DFT results

| crystal | system | method | nearest-neighbour Ag–Te distance, charge state +1 [angstrom] |
|---|---|---|---|
| rhombohedral Sb2Te3 | interstitial Ag | DD-RSH-CAM | 2.95 |